Within a learned potential, which relaxed it where DFT didn't, KAuSi in Pnma is found to have a volume after relaxation with a machine-learning potential only of 27.51 Å³/atom, a MLFF formation energy at the MLFF-optimized geometry of -0.003 eV/atom and a MLIP E_hull (MLIP-relaxed structure) of 167 meV per atom.
NiSi2P3 in Imm2, No. 44 was studied in r2SCAN, quasi-harmonic to first order, where its Grüneisen γ (300 K, r²SCAN) equals 0.73, its r2SCAN thermal pressure coefficient at room temperature equals 1.44 MPa/K, its axial thermal expansivity along a at room temperature from r²SCAN equals 5.4 ppm/K, its αb (300 K, r2SCAN) equals 3.1 ppm/K and its αc (300 K, r²SCAN) equals 4.2 ppm/K.